First-principles data

Ti-Zn-Al compound Ti₄ZnAl₁₁ [P4mm], Cd-on-Al substitution (Cd(Al)) (site 4 of 7), Cd doping level: 4.55%; HSE06 hybrid DFT; electronic density of states near the Fermi level (within about 0.4 eV): 0.302 states/eV per atom
Zr-Mo-Zn compound ZrMoZn₄ [F4̄3m]; TM; electronic density of states near the Fermi level (within about 0.4 eV): 0.651 states/eV per atom
Ca-Rh-Ag compound Ca₄RhAg₃ [R3̄m], (101̄0) facet, 5.8 Å thick; DFT-LDA; electronic density of states near the Fermi level (within about 0.2 eV): 0.476 states/eV per atom
barium calcium iridium nitride BaCaIr₂N₂ [P4̄m2], neutral Ir self-interstitial (Irᵢ), 24-atom supercell; BLYP; electronic density of states near the Fermi level (within about 0.4 eV): 0.324 states/eV per atom
Ni-Al compound NiAl₂ [I4/mmm], In-on-Al substitution (In(Al)) (10-fold site), sublattice concentration 1/20; HSE06 hybrid DFT; substitution energy E_sub: 0.7 eV
MgCu5 [F-43m]; r2SCAN meta-GGA; electronic density of states near the Fermi level (within about 0.4 eV): 0.320 states/eV per atom
palladium iron chloride PdFeCl₄ [I4̄], neutral Fe antisite on the Pd site (Fe(Pd)), 24-atom host supercell, chemical potentials taken from the elemental phases; r2SCAN meta-GGA; formation enthalpy: -0.7 eV
TeAsCl, neutral missing Te atom (V(Te)) in a sheet, 36-atom supercell; HISS (remark: doubtful); electron affinity: 4.8 eV
SrCu₂SiS₄ [I4̄2m], Bi-on-Si substitution (Bi(Si)), sublattice concentration 1/4; HSE06 hybrid DFT (remark: doubtful: it includes the strain energy of another functional's geometry); substitution energy E_sub: 3.8 eV
Cd₂Zn₂SeTe₃ [P4̄m2], Ga-on-Cd substitution (Ga(Cd)), sublattice concentration 1/8; r2SCAN meta-GGA; theoretical largest energy gap near the Fermi level: 0.930 eV; theoretical electronic gap between occupied and empty levels: 0.000 eV
francium thallium chloride FrTlCl₃, (110)-cut slab, about 8 Å thick, with fluorine in place of the outermost chlorine; HSEsol; electron affinity: 3.6 eV
NbMoSi [Pnma], (001) surface, 8.0 Å film; HSE06 hybrid DFT; electron work function: 4.5 eV
ilmenite-type ZnSiO₃, Bi-on-Zn substitution (Bi(Zn)), sublattice concentration 1/8; r2SCAN meta-GGA; substitution energy E_sub: 5.7 eV
Nb-Ir compound NbIr [P4/mmm], Pd-on-Ir substitution (Pd(Ir)), sublattice concentration 1/16; SevenNet-0 (machine-learned potential); substitution energy E_sub: 0.7 eV
cobalt nitride Co₈N [Fm3̄m], (111) facet, 8.2 Å thick; HISS (remark: doubtful: the run may have ended in a false, metastable or unconverged electronic or spin state); net spin moment: 1.7 μB/atom
thallium copper hafnium selenide TlCuHfSe₃ [Cmcm]; HSE06 hybrid DFT; theoretical largest energy gap near the Fermi level: 1.263 eV; theoretical electronic gap between occupied and empty levels: 1.263 eV